Calculated properties

amorphous InGaZnO4 (cooled at 3 K/ps), O atom (of a hydroxyl; neighbours Ga at 2.00 Å (which has 5 O), In at 2.17 Å (6 O); H at 0.987 Å; 0.99 Å from the defect) at interstitial H (charge -1; as a hydroxyl; nearest metals Ga at 2.4 Å, In at 2.5 Å, In at 2.8 Å, In at 3.2 Å and Zn at 3.3 Å)
functional: LAK ΔSCF on r2SCAN geometries
remark: a learned potential made the glass; it may ionize in a larger cell; metals trap two of the electrons, and in HSE06 such forms are almost never as stable as charge +1; includes a lasting rearrangement of the glass; without the cell's charged background, about 0.2 eV higher per unit of positive charge
O 1s core-level shift (CLS) from the mean O binding energy in the pristine film: 0.90 eV